DFT results

Compound; Symmetry; System; Method; E_rel (reference: P1 ordering, 50% unlike pairs) [meV per atom]
triclinic InGa3Al2P2As4; P1, triclinic; 43% unlike-species pairs, P1 ordering; PBEsol; 4.353
triclinic Cu2ZnSnS3Se; P1, triclinic; 42% unlike-species pairs, P1 ordering; SevenNet-l3i5+D3(BJ) (machine-learned potential); 0.883